DFT results

ordered HfSnS<sub>3.5</sub>Se<sub>0.5</sub> in Pm, #6
functional: r²SCAN+D3(BJ)
a-axis length: 6.420 Å
b lattice parameter: 3.656 Å
lattice parameter c: 11.98 Å

Au<sub>3</sub>Ge<sub>2</sub> in P-1, #2, (100) facet, 4.9 Å thick film
functional: r2SCAN meta-GGA
γ<sub>surf</sub>: 0.58 J/m2

Ti<sub>4</sub>C<sub>3</sub>Bi in R-3m, #166, neutral Bi vacancy, periodic cell with 32 atoms
functional: r2SCAN meta-GGA
remark: doubtful: the average over energy may be far from the value at the Fermi level itself, and can even change the other way
electronic density of states near the Fermi level (within about 0.4 eV): 0.524 states/eV per atom

Ba4SbBiO in I4mm, (100) surface, 13.0 Å film
functional: r²SCAN+D4
remark: doubtful
electron work function: 2.57 eV